At the r²SCAN with spin–orbit coupling level, C1 Li1 Na1 O3 (#174) shows a hole-band spin splitting of 0.00 meV and a conduction-band spin splitting of 0.00 meV.
According to r²SCAN with spin–orbit coupling, MgCd2ZnO4 (Imma) has a hole-band spin splitting of 0.00 meV, a linear spin-splitting coefficient for holes of 0.00 eV Å, a conduction-band spin splitting of 0.00 meV and a conduction-band spin-splitting coefficient α of 0.00 eV Å.